First-principles data

At the harmonic transition-state theory on optB88-vdW//rev-vdW-DF2 level, the elementary step HCHO* + * → HCO* + H* on Ir(111) (remark: the same calculation in rev-vdW-DF2 missed its lab check on barriers; the saddle is mainly another motion than the bond's breaking) shows a log10 k_fwd (s⁻¹) at 200 °C of 11.4, a log10 k_fwd (s⁻¹) at 300 °C of 11.7, a log10 k_fwd (s⁻¹) at 400 °C of 11.9, a log10 of the reverse rate coefficient in s⁻¹ per surface site at 300 °C, for unit coverages of the reacting species of 4.8 and a log10 of the reactive sticking coefficient at 300 °C of 0.0.